Computed values

## monoclinic TiCr3B4 (Cm)
r2SCAN meta-GGA results
mass density: 5.86 g/cc
energy of cohesion: 5.55 eV/atom
Fermi-level density of states: 0.41 per eV per atom

## hexagonal Mo4TcP5 (P-6m2)
GGA-PBEsol results
mass density: 7.53 g/cc
Fermi-level density of states: 0.41 per eV per atom

## orthorhombic KH2PO4 (Fdd2)
r2SCAN meta-GGA results
mass density: 2.34 g/cc
E_compound − E_competing phases: -23 meV atom⁻¹
energy of cohesion: 4.48 eV/atom
measured: KH2PO4 (phase not stated): density 2338 kg/m³ (single crystal, tetragonal -42m)

## Na3SbO3 (I-43m)
r2SCAN meta-GGA results
mass density: 3.74 g/cc
E_compound − E_competing phases: -51 meV atom⁻¹
energy of cohesion: 3.74 eV/atom

## K6CuBiO2 (C2/m)
r2SCAN+rVV10 results
mass density: 3.19 g/cc
E_compound − E_competing phases: 18 meV atom⁻¹
energy of cohesion: 2.71 eV/atom

## Ba2LaNbO5(O2) (Fmm2), no spin
r2SCAN meta-GGA results
mass density: 6.02 g/cc
energy of cohesion: 6.04 eV/atom

## trigonal LiYTe2 (P3m1)
r2SCAN+rVV10 results
mass density: 4.67 g/cc
E_compound − E_competing phases: 29 meV atom⁻¹
energy of cohesion: 4.24 eV/atom

## orthorhombic ordered Ba0.5Ca0.5H2 (Pmc21)
rev-vdW-DF2 results
mass density: 3.41 g/cc
E_compound − E_competing phases: 36 meV atom⁻¹

## orthorhombic KLuSnO4 (Pnma)
r2SCAN+rVV10 results
mass density: 6.96 g/cc
E_compound − E_competing phases: -2 meV atom⁻¹
energy of cohesion: 5.55 eV/atom

## ThAlCN (Cmcm)
r2SCAN+rVV10 results
mass density: 8.61 g/cc
energy of cohesion: 6.71 eV/atom
Fermi-level density of states: 0.074 per eV per atom

## tetragonal LaDy3V4O16 (P-4m2)
r2SCAN meta-GGA results
mass density: 5.48 g/cc
E_compound − E_competing phases: 15 meV atom⁻¹

## cubic Pt3Tl (Pm-3m)
r2SCAN+rVV10 results
mass density: 19.82 g/cc
E_compound − E_competing phases: 29 meV atom⁻¹
energy of cohesion: 5.25 eV/atom
Fermi-level density of states: 0.83 per eV per atom

## Sr2NiTiO6 (Fm-3m)
r2SCAN+U results
mass density: 5.62 g/cc

## ThSn(PO4)2 (P21), no spin
r2SCAN meta-GGA results
mass density: 5.73 g/cc
energy of cohesion: 5.96 eV/atom

## orthorhombic Li3AgTe2 (Ibam)
r2SCAN meta-GGA results
mass density: 4.55 g/cc
E_compound − E_competing phases: 9 meV atom⁻¹
energy of cohesion: 2.94 eV/atom

## triclinic BaSeS (P-1)
r2SCAN+rVV10 results
mass density: 4.42 g/cc
E_compound − E_competing phases: 18 meV atom⁻¹
energy of cohesion: 4.33 eV/atom

## rhombohedral RbScTe2 (R-3m)
r2SCAN+rVV10 results
mass density: 4.76 g/cc
E_compound − E_competing phases: -58 meV atom⁻¹
energy of cohesion: 3.99 eV/atom

## PbNbS2 (P3m1)
r2SCAN meta-GGA results
mass density: 6.81 g/cc
E_compound − E_competing phases: 38 meV atom⁻¹
energy of cohesion: 4.80 eV/atom
Fermi-level density of states: 0.39 per eV per atom

## orthorhombic Sn2SiO4 (Ima2)
r2SCAN+rVV10 results
mass density: 4.53 g/cc
E_compound − E_competing phases: 88 meV atom⁻¹
energy of cohesion: 5.36 eV/atom

## CsCl-type ThSb
r2SCAN meta-GGA results
mass density: 10.09 g/cc
energy of cohesion: 5.18 eV/atom
Fermi-level density of states: 0.498 per eV per atom

## orthorhombic ZrTeSe4 (Cmc21)
optB86b-vdW results
mass density: 5.33 g/cc
E_compound − E_competing phases: 22 meV atom⁻¹

## tetragonal LaPd2Si2 (I4/mmm)
r2SCAN meta-GGA results
mass density: 7.41 g/cc
E_compound − E_competing phases: -45 meV atom⁻¹
energy of cohesion: 5.25 eV/atom
Fermi-level density of states: 0.46 per eV per atom

## O3-NaScO2
r2SCAN meta-GGA results
mass density: 3.56 g/cc
E_compound − E_competing phases: -195 meV atom⁻¹
energy of cohesion: 5.81 eV/atom

## trigonal TlAl3P2S2 (P3m1)
rev-vdW-DF2 results
mass density: 3.70 g/cc
E_compound − E_competing phases: 121 meV atom⁻¹